{"formula": "VRh8", "sg": "I4/mmm", "case": "at 3 GPa", "xc": "HISS", "remark": "doubtful: the average over energy may be far from the value at the Fermi level itself, and can even change the other way", "density of states N(E) averaged over approximately EF ± 0.2 eV [states/eV per atom]": 0.621}
{"formula": "tetragonal Nb₅Ni₂", "sg": "I4/mmm", "xc": "DFT (r2SCAN)", "density of states N(E) averaged over approximately EF ± 0.2 eV [states/eV per atom]": 0.983}